We ran HSE06+D3 on cadmium indium selenide (R-3m) and found that its ΔH$_{f}$ is -0.63 eV atom⁻¹.

We ran r²SCAN+rVV10 on Ga3AlO6 (Pna21) and found that its ΔH$_{f}$ is -2.44 eV atom⁻¹.

In experiments on MgO (periclase), the formation enthalpy is -143.81 kcal/mol (single crystal, 298.15 K, macrocrystal). We ran r²SCAN on MgO (P63/mmc) and found that its ΔH$_{f}$ is -2.89 eV atom⁻¹.

When Cu$_{5}$V$_{12}$O$_{30}$ (C2/m) is calculated with r²SCAN, the ΔH$_{f}$ is -2.23 eV atom⁻¹.